DFT results

r²SCAN + transition-state theory gives an O vacancy in amorphous InGaZnO4 of low density (4.75 g/cm³) (168-atom sample no. 6) (remark: a learned potential made the glass; not checked against measurements) a log D (base 10, D in cm²/s) at 100 °C with EF pinned at the CBM and trapping in the 0 charge state of -23.9, a log D (base 10, D in cm²/s) at 200 °C with EF pinned at the CBM and trapping in the 0 charge state of -19.1, a log D (base 10, D in cm²/s) at 300 °C with EF pinned at the CBM and trapping in the 0 charge state of -15.9 and a log D (base 10, D in cm²/s) at 400 °C with EF pinned at the CBM and trapping in the 0 charge state of -13.6.